Calculated properties

TaSn8Ga15O32 (P1), (010) facet by r²SCAN → surface energy 0.61 J m⁻²
Mg2GeSiN4 (Pmn21) by HSE06 → n-type Fermi surface complexity factor N_v*K* from HSE06 1, smallest principal electron effective mass (HSE06) 0.24 m_e, largest principal electron effective mass (HSE06) 0.40 m_e, smallest HSE06 direct gap between the first and second conduction bands near the band edge 1.71 eV, assured HSE06 conduction-band complexity factor 1, assured electron density-of-states effective mass (HSE06) 0.32 m_e
Cu3ScO6 (C2/m) by r²SCAN → magnetic moment 0.00 μ_B/atom
Fe3Al2Si3 (P-1) by PBEsol → mass per unit volume 5.32 g/cc, decomposition energy ΔE_d (compound minus competing phases) -31 meV atom⁻¹